h-BN, O on the N site paired with Al on the B site, defect charge +1, lattice constants taken from experiment
functional: r2SCAN
Bader charge of B (mean over 4 atoms 3.3 Å from the defect's centre): 2.21 e